Within r2SCAN, a neutral Al-on-Fe antisite in FeCoNiAl (space group F-43m) (32-atom cell) is found to have a N(E) within ~0.4 eV of E_F of 0.539 states/eV per atom, a DOS spin polarization near E_F of -50.85 %, a net magnetic moment of the simulation cell (spin only) of 39.15 μB and a maximum spin magnetic moment on a single atom of 3.179 μB.
Rhodium at the vanadium position (Rh(V)) in paramontroseite vanadium(IV) oxide (space group Pnma, no. 62) (site fraction 1/8) was studied in r2SCAN, where its N(E) within ~0.4 eV of E_F equals 0.334 states/eV per atom, its DOS spin polarization near E_F equals 97.47 %, its net magnetic moment of the simulation cell (spin only) equals 6 μB and its maximum spin magnetic moment on a single atom equals 1.010 μB.